First-principles data

With HSE06, we obtain for Sr<sub>2</sub>RhAuN (No. 123) a volume per atom of 22.0 Å^3/atom.

With MS-PBEl, we obtain for Hf<sub>2</sub>Zr<sub>3</sub>Sb<sub>3</sub> (No. 193) a DOS near E<sub>F</sub> (about ±0.4 eV) of 0.820 states/eV per atom.

Calculations on the (11-20) surface of YGaN<sub>2</sub> (No. 156) (film thickness 5.3 Å) with PBEsol yield an electron affinity χ of 2.69 eV.

With HSE06, we obtain for Ca2MgCoRh (C2/c) (remark: doubtful: the cell and its end members may not have kept one structure) an alloy formation enthalpy from the Immm parent compounds Ca<sub>2</sub>MgRh<sub>2</sub> and Ca<sub>2</sub>MgCo<sub>2</sub> of -80.50 meV atom⁻¹.